{"formula": "Ti4AlBi2", "sg": "I4/mcm", "xc": "r²SCAN", "G-modulus [GPa]": 51, "modulus of elasticity [GPa]": 128}